Computed values

At the DFT (PBE) level, KLaHf2O6 (Fm-3m) (at 8 GPa) (remark: doubtful: it includes the strain energy of another functional's geometry) shows a ΔH relative to Amm2 of 89.40 meV per atom.